Computed values

SiH3(NiPr2) adsorbed on Si(111), with one Cl on each top Si atom, coverage 0.87 per nm², intact by r2SCAN+rVV10 (remark: the gap nearly closes, so it's sensitive to the cell and method) => surface deformation energy 0.00 eV, molecular deformation energy on adsorption 0.00 eV, adsorbate-slab interaction energy, excluding deformation energies -0.43 eV, nonlocal dispersion contribution to the adsorption energy -0.33 eV
Ti(NMe2)4 adsorbed on fluorinated β-Ga2O3(010), with 2.9 terminal F and 8.7 bridging F per nm², undissociated, 0.73 molecules/nm² by r2SCAN+rVV10 (remark: the surface is metastable, as it has a lower form) => surface deformation energy 2.05 eV, molecular deformation energy on adsorption 1.98 eV, adsorbate-slab interaction energy, excluding deformation energies -7.70 eV, nonlocal dispersion contribution to the adsorption energy -0.96 eV
CO(ads) on diamond(111) with one C–H bond per topmost C atom, undissociated, 1.14 molecules/nm² by r2SCAN+rVV10 => surface deformation energy 0.00 eV, molecular deformation energy on adsorption 0.00 eV, adsorbate-slab interaction energy, excluding deformation energies -0.10 eV, nonlocal dispersion contribution to the adsorption energy -0.08 eV, adsorption ΔZPE 0.01 eV, highest harmonic vibrational frequency of the adsorbate 2186 cm-1
EtSH adsorbed on Pt(111), with a quarter layer of O in fcc hollows (2×2), coverage 0.94 per nm², intact by r2SCAN+rVV10 => surface deformation energy 0.14 eV, molecular deformation energy on adsorption 0.05 eV, adsorbate-slab interaction energy, excluding deformation energies -1.82 eV, nonlocal dispersion contribution to the adsorption energy -0.44 eV
MoO₂Cl₂ on fluorinated MgO(111) with bridging F at a surface density of 13.1 nm⁻², undissociated, 1.09 molecules/nm² by r2SCAN+rVV10 => surface deformation energy 0.01 eV, molecular deformation energy on adsorption 0.00 eV, adsorbate-slab interaction energy, excluding deformation energies -0.38 eV, nonlocal dispersion contribution to the adsorption energy -0.26 eV, adsorption ΔZPE 0.01 eV, highest harmonic vibrational frequency of the adsorbate 1034 cm-1
XeF₂ on the clean wurtzite ZnO(101̄0) surface, undissociated, 0.75 molecules/nm² by r2SCAN+rVV10 (remark: at best metastable, as a reacted form is lower in r2SCAN+rVV10) => surface deformation energy 0.12 eV, molecular deformation energy on adsorption 0.07 eV, adsorbate-slab interaction energy, excluding deformation energies -1.07 eV, nonlocal dispersion contribution to the adsorption energy -0.23 eV, adsorption ΔZPE 0.01 eV, highest harmonic vibrational frequency of the adsorbate 536 cm-1
GaN(0001) with OH on three of every four top Ga atoms and H₂O on the fourth, with adsorbed SiF₄, undissociated, 0.95 molecules/nm² by r2SCAN+rVV10 (remark: the slab has an unscreened polarization field; the surface is metastable, as it has a lower form; a bond of the surface opens) => surface deformation energy 2.68 eV, molecular deformation energy on adsorption 3.87 eV, adsorbate-slab interaction energy, excluding deformation energies -7.61 eV, nonlocal dispersion contribution to the adsorption energy -0.28 eV, adsorption ΔZPE 0.02 eV, highest harmonic vibrational frequency of the adsorbate 1070 cm-1
pyridine adsorbed on fluorinated rutile GeO2(110), with 5.6 terminal F and 5.6 bridging F per nm², undissociated, 0.93 molecules/nm² by r2SCAN+rVV10 (remark: the gap nearly closes, so it's sensitive to the cell and method) => surface deformation energy 0.01 eV, molecular deformation energy on adsorption 0.01 eV, adsorbate-slab interaction energy, excluding deformation energies -0.57 eV, nonlocal dispersion contribution to the adsorption energy -0.33 eV